Compound & Symmetry & Case & Method & Remark & Result \\
\hline
Au$_{9}$Ga$_{2}$Bi & No. 191 & Ga-site Cd, 1 out of 6 & PBEsol & doubtful: it relaxed to a cell whose proportions differ from the given one's by over 8% & density of states within about 0.4 eV of the Fermi level 0.305 states/eV per atom \\
Co7Al & Fm-3m & - & LDA & - & density of states within about 0.4 eV of the Fermi level 1.534 states/eV per atom; spin polarisation near the Fermi level -42.25 %; largest spin moment on one atom 1.360 μB \\
aluminum diboride & No. 191 & Al-site Ge, 1 out of 8 & LDA & - & density of states within about 0.4 eV of the Fermi level 0.126 states/eV per atom \\
Ta$_{2}$MnCo & No. 123 & - & PBEsol & - & density of states within about 0.4 eV of the Fermi level 0.780 states/eV per atom; spin polarisation near the Fermi level 4.89 %; largest spin moment on one atom 1.246 μB \\
Au$_{3}$Cu & No. 221 & Cu-site Fe, 1 out of 8 & HSE06 & - & density of states within about 0.4 eV of the Fermi level 0.305 states/eV per atom; spin polarisation near the Fermi level -20.54 %; net spin moment of the cell 3.478 μB; largest spin moment on one atom 3.647 μB \\
AgGaAl5 & P4/mmm & - & SCAN & - & density of states within about 0.4 eV of the Fermi level 0.368 states/eV per atom \\
WRh5 & P-62m & - & HISS & - & density of states within about 0.4 eV of the Fermi level 0.683 states/eV per atom \\
Nb6SnS8 & P-3 & I substituting for S (6-fold site), 1 in 16 & PBEsol & - & density of states within about 0.4 eV of the Fermi level 0.351 states/eV per atom \\
Ti$_{5}$Rh$_{3}$ & No. 229 & - & r²SCAN & - & density of states within about 0.4 eV of the Fermi level 1.041 states/eV per atom \\
Zr$_{3}$SnTe$_{8}$ & No. 186 & neutral native Zr interstitial, 24-atom simulation cell & HSE06 & - & density of states within about 0.4 eV of the Fermi level 0.269 states/eV per atom \\
Ba$_{3}$FeSb$_{2}$O$_{6}$ & No. 164 & - & vdW-DF & not the ground state & density of states within about 0.4 eV of the Fermi level 0.421 states/eV per atom; spin polarisation near the Fermi level -46.42 %; largest spin moment on one atom 3.510 μB \\
V4InC2As & P-6m2 & Cr substituting for V (site 2 of 2), 1 in 16 & HSE06 & - & density of states within about 0.4 eV of the Fermi level 0.445 states/eV per atom \\
Ni$_{3}$In & No. 221 & In-site Al, 1 out of 8 & HISS & doubtful: the cell isn't fully relaxed & density of states within about 0.4 eV of the Fermi level 0.319 states/eV per atom; spin polarisation near the Fermi level -30.82 %; net spin moment of the cell 13.1 μB; largest spin moment on one atom 0.629 μB \\
PdCoO$_{2}$ delafossite & - & Pd-site Nb, 1 out of 7 & r²SCAN & - & density of states within about 0.4 eV of the Fermi level 0.240 states/eV per atom \\
ordered Ag$_{3}$Ga$_{0.5}$Al$_{0.5}$ & No. 123 & neutral Ag on the Al site, 32-atom simulation cell & r²SCAN & - & density of states within about 0.4 eV of the Fermi level 0.270 states/eV per atom \\
Ti$_{3}$Ni$_{4}$ & No. 148 & Ni-site Na (14-fold site), 1 out of 16 & AM05 & - & density of states within about 0.4 eV of the Fermi level 0.980 states/eV per atom \\
TiMoNi$_{2}$Al$_{4}$ & No. 25 & neutral Ni on the Al site (next to 6 Al, 4 Mo and 2 Ni), 32-atom simulation cell & HSE06 & - & density of states within about 0.4 eV of the Fermi level 0.361 states/eV per atom; spin polarisation near the Fermi level 10.30 %; net spin moment of the cell 5.188 μB; largest spin moment on one atom 0.565 μB \\
Zr$_{5}$Sn$_{3}$C & No. 193 & neutral Zr-site vacancy (8-fold site), 36-atom simulation cell & PBEsol & doubtful: the average over energy may be far from the value at the Fermi level itself, and can even change the other way & density of states within about 0.4 eV of the Fermi level 0.561 states/eV per atom \\
Ti$_{3}$TaIn$_{2}$ & No. 123 & Ta-site Nb, 1 out of 4 & HSE06 & - & density of states within about 0.4 eV of the Fermi level 0.509 states/eV per atom \\
MnCo2Al & Fm-3m & Zn substituting for Mn, 1 in 8 & TM & - & density of states within about 0.4 eV of the Fermi level 0.703 states/eV per atom; spin polarisation near the Fermi level 39.20 %; net spin moment of the cell 29.52 μB; largest spin moment on one atom 2.732 μB \\
CrWN$_{2}$ & No. 8 & Cr-site In, 1 out of 8 & HSE06 & - & density of states within about 0.4 eV of the Fermi level 0.100 states/eV per atom; spin polarisation near the Fermi level 2.81 %; net spin moment of the cell 4.099 μB; largest spin moment on one atom 3.054 μB \\
Ni$_{2}$In$_{3}$ & No. 164 & In-site Y (6-fold site), 5.56% Y doping & TM & - & density of states within about 0.4 eV of the Fermi level 0.362 states/eV per atom \\
ScRh$_{4}$Ga$_{3}$ & No. 47 & neutral Sc on the Rh site (next to 6 Ga, 6 Rh and 2 Sc), 32-atom simulation cell & HSE06 & - & density of states within about 0.4 eV of the Fermi level 0.249 states/eV per atom \\
Ca$_{2}$Pt$_{3}$PdAl$_{4}$ & No. 115 & - & HSE06 & - & density of states within about 0.4 eV of the Fermi level 0.381 states/eV per atom \\
Hf2CrRh & P4/mmm & - & PBEsol & - & density of states within about 0.4 eV of the Fermi level 0.806 states/eV per atom; spin polarisation near the Fermi level -32.12 %; largest spin moment on one atom 1.041 μB \\
Hf$_{3}$Pt$_{4}$Si$_{4}$ & No. 12 & Si-site Ga (next to 3 Hf and 6 Pt), 1 out of 12 & r²SCAN+D3(BJ)+SOC & - & density of states within about 0.4 eV of the Fermi level 0.311 states/eV per atom \\
Ti$_{9}$InPd$_{17}$ & No. 107 & - & r²SCAN & - & density of states within about 0.4 eV of the Fermi level 0.529 states/eV per atom \\
Hf$_{3}$FeCo$_{8}$ & No. 160 & neutral Hf-site vacancy (next to 12 Co, 1 Fe and 3 Hf), 36-atom simulation cell & PBEsol & - & density of states within about 0.4 eV of the Fermi level 1.257 states/eV per atom; spin polarisation near the Fermi level -44.84 %; net spin moment of the cell 31.43 μB; largest spin moment on one atom 2.914 μB \\
Y$_{4}$ZnAl$_{3}$ & No. 123 & - & PBEsol & - & density of states within about 0.4 eV of the Fermi level 0.516 states/eV per atom; shear modulus (Hill average) 34.97 GPa; Young's modulus (Hill average) 89.64 GPa; elastic constant C11 92.94 GPa; elastic constant C12 50.36 GPa; elastic constant C13 62.59 GPa \\
ZrPdIn$_{5}$ & No. 123 & - & r²SCAN & - & density of states within about 0.4 eV of the Fermi level 0.446 states/eV per atom \\
Au2In3Sb & P-4m2 & Pb substituting for In (site 3 of 3), 16.7% Pb & r²SCAN & - & density of states within about 0.4 eV of the Fermi level 0.352 states/eV per atom \\
WTiSi$_{3}$C$_{5}$ & No. 156 & - & rev-vdW-DF2 & doubtful: the cell's symmetry or starting geometry may have kept it from a lower structure & density of states within about 0.4 eV of the Fermi level 0.308 states/eV per atom \\